Calculated properties

* an O vacancy near the interface of nitrided SiO2 on the polar faces of 4H-SiC, 3.9 Å into the amorphous SiO2 from interface 1, the Si face, (0001), of 4H-SiC against nitrided SiO2, at a site bonded to 2 Si: HISS (remark: one site in one model; shallow levels aren't counted) equilibrium defect charge at EF − EV = 0, referenced to the 4H-SiC valence band 2 e, most stable charge state when EF lies at the CBM of 4H-SiC 0.00 e